Calculated properties

β-Si₃N₄(0001) (6.0 NH₂, 6.0 NH per nm²) after NH₂ → F exchange at 4.0 per nm², one impact of a neutral 25 eV Ar atom, normal impact, in-plane distance from the aim point 1.43 Å for F (depth 0.2 Å) and 1.64 Å for H (depth 0.8 Å), sample at 0 K, depths referenced to the topmost host atom, negative outward
functional: r2SCAN molecular dynamics
remark: one trajectory, not a mean
instantaneous separation r between the projectile and its nearest neighbour at 41.9 fs: 2.02 angstrom
instantaneous separation r between the projectile and its nearest neighbour at 64.4 fs: 2.45 angstrom
instantaneous separation r between the projectile and its nearest neighbour at 120.1 fs: 2.47 angstrom
instantaneous separation r between the projectile and its nearest neighbour at 165.5 fs: 2.15 angstrom
instantaneous separation r between the projectile and its nearest neighbour at 202.3 fs: 2.93 angstrom
instantaneous separation r between the projectile and its nearest neighbour at 237 fs: 3.42 angstrom

amorphous SiO₂ with Si-CH₃ at a density of 4.1 nm⁻², one impact of a neutral 25 eV Xe atom, θi = 0°, impact parameters 0.98 Å to H (1.2 Å above the top) and 1.54 Å to H (1.4 Å above the top), T = 0 K, depth zero at the host's topmost atom and positive inward
functional: r2SCAN molecular dynamics
remark: one trajectory, not a mean; a learned potential made the glass
instantaneous separation r between the projectile and its nearest neighbour at 77.5 fs: 2.26 angstrom
instantaneous separation r between the projectile and its nearest neighbour at 226.7 fs: 3.09 angstrom
instantaneous separation r between the projectile and its nearest neighbour at 437.9 fs: 3.03 angstrom
instantaneous separation r between the projectile and its nearest neighbour at 639.8 fs: 3.14 angstrom
instantaneous separation r between the projectile and its nearest neighbour at 882.4 fs: 2.88 angstrom